| Compound | Space group | Functional | Remark | Maximum zone-center phonon frequency (no LO-TO splitting) [cm⁻¹] |
|---|---|---|---|---|
| ReSSe3W | Pmn2_1 | rVV10 | without LO-TO splitting | 367 |
| beryllium peroxide | Pa-3 | r2SCAN+D3(BJ)-ATM | without LO-TO splitting | 970 |